Task: estimate the r2SCAN result for tetragonal CaRuO4 (space group I41/a).
Answer: ΔE_f -1.8 eV per atom

Q: What does PBEsol give for K2NiF4-type Rb2MgF4 (space group I4/mmm)?
A: The ΔE_f is -3.1 eV per atom.

Q: What does HSE06 give for tetragonal HfAlSe (space group P4/nmm)?
A: The ΔE_f is -0.9 eV per atom.

Task: estimate the PBEsol result for Hg5Se4Te (space group R3m).
Answer: ΔE_f -0.2 eV per atom

Q: What does HSE06 give for tetragonal ZrTaRh2 (space group P4/mmm)?
A: The ΔE_f is -0.7 eV per atom.

Task: estimate the MACE-MPA-0 (machine-learned potential) result for tetragonal TiNb2Sb (space group P42/mmc).
Answer: ΔE_f -0.3 eV per atom

Task: estimate the r2SCAN result for hexagonal MgScAu2 (space group P63/mmc).
Answer: ΔE_f -0.7 eV per atom

Q: What does PBEsol give for ZrAu3 (space group P63/mmc)?
A: The ΔE_f is -0.5 eV per atom.

Task: estimate the MACE-MPA-0 (machine-learned potential) result for cubic BTaO4 (space group F-43m).
Answer: ΔE_f -2.7 eV per atom

Task: estimate the r2SCAN result for Rb2CdZnBi2 (space group P-6m2).
Answer: ΔE_f -0.4 eV per atom

Q: What does PET-OMAD-S (machine-learned potential) give for rhombohedral InGa6N7 (space group R3m)?
A: The ΔE_f is -0.5 eV per atom.

Task: estimate the HSE06 result for orthorhombic AuSi2P3 (space group Imm2) (remark: doubtful: it includes the strain energy of another functional's geometry).
Answer: ΔE_f -0.2 eV per atom

Q: What does PBEsol give for tetragonal SnGeS4 (space group I-4)?
A: The ΔE_f is -0.3 eV per atom.

Task: estimate the PBEsol result for trigonal Bi3Sb2Se (space group P-3m1).
Answer: ΔE_f -0.1 eV per atom

Task: estimate the HSE06 result for hexagonal BaCuGe (space group P63/mmc) (remark: doubtful: it includes the strain energy of another functional's geometry).
Answer: ΔE_f -0.4 eV per atom

Task: estimate the HSE06 result for trigonal Rh3Zn2Sb (space group P-3m1).
Answer: ΔE_f -0.7 eV per atom